- CrGaO4 (Cmcm, No. 63): HSE06 volume per atom 11.2 Å3/atom
- Ga3Li3N4 (R3m, No. 160): r²SCAN total magnetic moment per atom 0.00 μB per atom
- Al2Sc4N3 (P-3m1, No. 164): r²SCAN formation energy per atom -1.50 eV per atom
- Ni4BiCa9Li2Si8O32 (P1, No. 1): r²SCAN formation energy per atom -2.78 eV per atom
- BiS (P-3m1): r2SCAN+rVV10 formation energy per atom -0.34 eV per atom
- AuPd4LaSi (P4/mmm, No. 123): r²SCAN calculated density 10.54 g cm⁻³, formation energy ΔEcp relative to the most competing phases 145 meV/atom, cohesive energy 4.72 eV per atom, electronic DOS g(EF) 0.34 per eV per atom
- ScSi2 (Cmcm): r²SCAN K0 93 GPa
- Hg2Hf2N(01-12) surface (P-3m1, No. 164): r²SCAN work function 3.86 eV
- ordered CdI1.5Br0.5 (Cmc21, No. 36): HSE06 calculated minimum direct energy gap 3.90 eV, calculated SOC-corrected band gap 3.60 eV, calculated density 3.79 g cm⁻³, formation energy ΔEcp relative to the most competing phases 10 meV/atom
- PtGeSe4 (P2/m, No. 10): r2SCAN+D4 K0 40 GPa
- GaIr3Sc2 (Cmmm, No. 65): r²SCAN shear modulus μ 83 GPa, elastic modulus 218 GPa
- Be2Si2C3 (P42/nmc, No. 137): r²SCAN volume per atom 8.8 Å3/atom
- TiVGa6 (P4/mmm), (111) surface: r2SCAN+rVV10 surface energy per unit area 1.54 J/m2
- NaZrTi4NbSi10As2 (Amm2): PBEsol formation energy per atom -0.66 eV per atom
- Sn9CuIrK4 (Fmm2, No. 42): r2SCAN+rVV10 K0 16 GPa
- ScAgS2 (P3m1, No. 156): r²SCAN total magnetic moment per atom 0.00 μB per atom
- Sn2PbCaO6 (Pmc21, No. 26): the study of doping limits (r2SCAN, against HSE06's band edges) p-type doping limit above the VBM 0.66 eV, n-type doping limit (E_CBM − EF) 0.30 eV
- Cs3SiB11H2 (C2/m, No. 12): r2SCAN+rVV10 shear modulus μ 29 GPa, elastic modulus 74 GPa
- Nb2Si (P6222, No. 180): r²SCAN average vacancy-set energy 2.84 eV
- Cu2SiSe3 (Cc, No. 9): r²SCAN calculated density 5.25 g cm⁻³, formation energy ΔEcp relative to the most competing phases 19 meV/atom, cohesive energy 3.69 eV per atom [lab value: density = 5.15 g/cm³ (β, monoclinic)]
- Zn2Ni4FeB2As (P4/mbm, No. 127): r²SCAN volume per atom 10.7 Å3/atom
- Re5WZr3(001) surface (Cmcm, No. 63): r²SCAN surface energy per unit area 3.02 J/m2
- FeLi2O3 (C2/m, No. 12): r2SCAN+U K0 106 GPa
- Bi2Ba3O8 (R-3m, No. 166): PBEsol formation energy per atom -1.79 eV per atom